Compound, System, Functional, Remark, Result
gaseous SiMe2(OEt), name: ethoxodimethylsilicon, ωB97X-D3(BJ), -, minimum center–ligand bond length r(Si–C) 1.871 Å; maximum centre-to-ligand Si–C distance 1.881 Å; silicon–oxygen distance 1.658 Å; bond angle ∠(C–Si–C) 111 deg; smallest C–Si–O valence angle 105 deg; widest C–Si–O angle 110 deg
gaseous Si(CF3)4⁻, "doublet, anion of: tetrakis(trifluoromethyl)silane", ωB97X-D3(BJ), -, minimum center–ligand bond length r(Si–C) 1.969 Å; maximum centre-to-ligand Si–C distance 2.042 Å; minimum C-Si-C angle 94 deg; widest C–Si–C angle 163 deg
gaseous SiCpCl, name: chloro(cyclopentadienyl)silicon, ωB97X-D3(BJ), -, minimum center–ligand bond length r(Si–C) 2.135 Å; maximum centre-to-ligand Si–C distance 2.841 Å; silicon–chlorine distance 2.134 Å; Cl–Si–Cp bond angle 125 deg
gaseous SiMe3(O2CH)⁻, "doublet, anion of: (formato)trimethylsilane", ωB97X-D3(BJ), the ion is at best metastable, minimum center–ligand bond length r(Si–C) 1.899 Å; maximum centre-to-ligand Si–C distance 1.940 Å; minimum center–ligand bond length r(Si–O) 1.733 Å; maximum centre-to-ligand Si–O distance 1.981 Å; minimum C-Si-C angle 99 deg; widest C–Si–C angle 113 deg